| Formula | Space group | System | Functional | Remark | Result |
|---|---|---|---|---|---|
| Ru2Si | Pnma | interstitial N next to a vacancy of Ru, vacancy on the 4c Ru site whose nearest neighbor is Si at 2.44 Å, in a hole beside the vacant site | r2SCAN + defect scattering theory | not checked against measurements | residual resistivity in the dilute limit (averaged over directions) 67.5 μΩ cm per at.%; residual resistivity in the dilute limit (along a) 90.6 μΩ cm per at.%; residual resistivity in the dilute limit (along b) 38.7 μΩ cm per at.%; residual resistivity in the dilute limit (along c) 73.3 μΩ cm per at.% |
| Al3Lu | Pm-3m | nitrogen interstitial next to a vacancy on the aluminum sublattice (N_{i}–V_{Al}) | LAK + defect scattering theory | not checked against measurements | residual resistivity in the dilute limit 19.7 μΩ cm per at.% |
| Al3Ir | P63/mmc | oxygen interstitial next to a vacancy on the iridium sublattice (O_{i}–V_{Ir}) | PBEsol + defect scattering theory | not checked against measurements; the lattice has imaginary phonons in one or more functionals; a host atom left its site as it relaxed; may depend on the cell's size | residual resistivity in the dilute limit (averaged over directions) 72.7 μΩ cm per at.% |
| cobalt disilicide (CoSi2) | Fm-3m | Sn on Si's site near Si on Co's site | RPBE + defect scattering theory | not checked against measurements | residual resistivity in the dilute limit 8.16 μΩ cm per at.% |
| Al8Mo3 | C2/m | nitrogen interstitial next to a vacancy on the aluminum sublattice (N_{i}–V_{Al}), vacant Al 4i site, closest neighbor Al (2.65 Å), cell angle β = 101° | LAK + defect scattering theory | not checked against measurements; only the initial slope, as a whole at.% may add far less | residual resistivity in the dilute limit (averaged over directions) 1830 μΩ cm per at.% |
| Ru2Al3 | I4/mmm | interstitial O next to a vacancy of Al, vacancy on the 2a Al site | r2SCAN + defect scattering theory | not checked against measurements; only metastable, as the same atoms are lower as a pair | residual resistivity in the dilute limit (averaged over directions) 53.5 μΩ cm per at.%; residual resistivity in the dilute limit (along a) 31.9 μΩ cm per at.%; residual resistivity in the dilute limit (along c) 96.8 μΩ cm per at.% |
| CuAl2 | I4/mcm | S at a vacancy of Al near Al on Cu's site | RPBE + defect scattering theory | not checked against measurements | residual resistivity in the dilute limit (averaged over directions) 11.8 μΩ cm per at.% |
| Al3Zr4 | P6/mmm | C at a vacancy of Al near Al on Zr's site, in place of one Zr atom on the 2d site | r2SCAN + defect scattering theory | not checked against measurements; another form may be the real one | residual resistivity in the dilute limit (averaged over directions) 37.9 μΩ cm per at.%; residual resistivity in the dilute limit (along a) 52.6 μΩ cm per at.%; residual resistivity in the dilute limit (along c) 8.55 μΩ cm per at.% |